Calculated properties

When tetragonal (P42/nmc) HfO2 co-doped with 3.12 at.% Y and 3.12 at.% V (cation basis) (relaxed lattice parameters and positions (zero stress), one Hf30YVO64 SQS, no configurational averaging) is calculated with r²SCAN+rVV10 (remark: the tetragonal cell is distorted, and is tetragonal only on average; the cell is held, and may deform if free), the average transverse effective charge Z*T of Y is 4.00 e, the average transverse effective charge Z*T of Hf is 5.26 e, the average transverse effective charge Z*T of V is 4.79 e and the average transverse effective charge Z*T of O is -2.60 e.